Mn4Al3Si5 (P4mm) by r2SCAN meta-GGA => V/N 11.8 Å³ per atom